{"compound": "Al₂SrS₂Se₂", "space_group": "Cccm", "method": "r2SCAN", "volume [Å³/atom]": 25.5}
{"compound": "MoCoRh5In", "space_group": "Pmmm", "method": "r2SCAN", "lowest optical phonon at the zone centre (negative if imaginary) [cm⁻¹]": 95.51}
{"compound": "MgLi₂Br₂Cl₂", "space_group": "Cmmm", "method": "PBEsol", "shear modulus (Hill average) [GPa]": 13.66, "Young's modulus (Hill average) [GPa]": 34.73, "highest zone-centre vibration of the computed cell [cm⁻¹]": 352.9, "energy of mixing from Li2MgBr4 and Li2MgCl4 in the Cmmm structure [meV/atom]": 9.177, "Poisson's ratio (Hill average)": 0.271, "longitudinal speed of sound in a polycrystal [km/s]": 3.774}
{"compound": "PtCuCaSi₂", "space_group": "I4̄m2", "system": "(001) in-plane biaxial strain of +2.4%", "method": "HSE06", "density of states within about 0.2 eV of the Fermi level [states/eV per atom]": 0.335, "energy relative to the unstrained cell [meV/atom]": 9.749, "mean in-plane stress, positive in tension [GPa]": 3.757}
{"compound": "Sr2IrH5", "space_group": "I4mm", "method": "SOGGA", "elastic constant C33 [GPa]": 94.33, "elastic constant C44 [GPa]": 27.15, "Poisson's ratio (Hill average)": 0.238, "longitudinal speed of sound in a polycrystal [km/s]": 3.865, "transverse speed of sound in a polycrystal [km/s]": 2.266, "elastic Debye temperature [K]": 314.9}
{"compound": "AlGaBN₃", "space_group": "Imm2", "method": "HSE06", "volume [Å³/atom]": 9.0}
{"compound": "NiRh₂Co", "space_group": "I4̄m2", "method": "r2SCAN", "density of states within about 0.2 eV of the Fermi level [states/eV per atom]": 0.895, "mean Fermi velocity [10⁵ m/s]": 2.834, "spin polarisation near the Fermi level [%]": -49.06, "largest spin moment on one atom [μB]": 2.263}
{"compound": "In₄NAs₃", "space_group": "P3m1", "method": "r2SCAN", "volume [Å³/atom]": 25.0}
{"compound": "Li3MgLa2Pd4", "space_group": "C222", "method": "PBEsol", "density of states within about 0.4 eV of the Fermi level [states/eV per atom]": 0.419, "shear modulus (Hill average) [GPa]": 19.50, "Young's modulus (Hill average) [GPa]": 52.69, "highest zone-centre vibration of the computed cell [cm⁻¹]": 411.8, "Poisson's ratio (Hill average)": 0.351, "longitudinal speed of sound in a polycrystal [km/s]": 3.644}
{"compound": "Al₂GaInP₄", "space_group": "Amm2", "method": "LAK", "remark": "doubtful: it includes the strain energy of another functional's geometry", "formation energy [eV/atom]": -0.61}
{"compound": "SnCo₂La₂Si", "space_group": "P4mm", "method": "PBEsol", "remark": "doubtful: it relaxed to a cell whose proportions differ from the given one's by over 8%", "net magnetic moment [μB/atom]": 0.14}
{"compound": "BeTe", "space_group": "F4̄3m", "system": "sheared by +6.75% between the [110] and [001] axes", "method": "PBEsol", "theoretical smallest direct gap [eV]": 2.796, "expt.": "unstrained BeTe (F-43m): smallest direct gap 4.1 eV (298 K)"}
{"compound": "LaScPS", "space_group": "R3m", "method": "PBEsol", "elastic Debye temperature [K]": 395.8}
{"compound": "NbInO₄", "space_group": "F4̄3m", "method": "PBEsol", "lowest optical phonon at the zone centre (negative if imaginary) [cm⁻¹]": 21.50, "mean electronic relative permittivity": 2.415, "long-wavelength refractive index (mean over directions)": 1.554, "birefringence (extraordinary less ordinary index)": 0.000}
{"compound": "Al₂In₂NSb₃", "space_group": "R3m", "method": "MACE-MPA-0 (machine-learned potential)", "lowest optical phonon at the zone centre (negative if imaginary) [cm⁻¹]": -126.2}
{"compound": "NbCs₃O₂S₂", "space_group": "Imm2", "method": "PET-OMat-S (machine-learned potential)", "lowest optical phonon at the zone centre (negative if imaginary) [cm⁻¹]": 41.85}
{"compound": "SnZr₂S₂Se₄", "space_group": "P3m1", "system": "+2.4% strain along the [112̄0] axis, no transverse cell relaxation", "method": "LDA", "remark": "doubtful: the gap is so narrow that the bands may be crossed or inverted", "theoretical smallest direct gap [eV]": 0.676}
{"compound": "Y₂NBi", "space_group": "P4/nmm", "system": "(110) in-plane biaxial strain of +1%", "method": "PBEsol", "remark": "without LO-TO splitting", "highest zone-center phonon frequency [cm-1]": 496}
{"compound": "PtCrS₂", "space_group": "R3̄m", "method": "PBEsol", "remark": "without LO-TO splitting", "highest zone-center phonon frequency [cm-1]": 479}
{"compound": "SrCaMgP2", "space_group": "Cmc21", "method": "PBEsol", "remark": "doubtful", "static dielectric constant": 16.3}
{"compound": "Ir4PdAuZn6", "space_group": "I4/mmm", "system": "+2% uniaxial strain along [001]", "method": "PBEsol", "theoretical band gap [eV]": 0.00}
{"compound": "Ba₂AsI", "space_group": "R3̄m", "method": "PET-OMAD-S (machine-learned potential)", "formation energy [eV/atom]": -1.51}
{"compound": "RuIrMoW", "space_group": "Pmmm", "method": "HSE06", "density of states within about 0.2 eV of the Fermi level [states/eV per atom]": 0.585, "mean Fermi velocity [10⁵ m/s]": 7.430}
{"compound": "AlInAg₂Te₂Se₂", "space_group": "P1", "method": "optPBE-vdW", "volume [Å³/atom]": 30.4}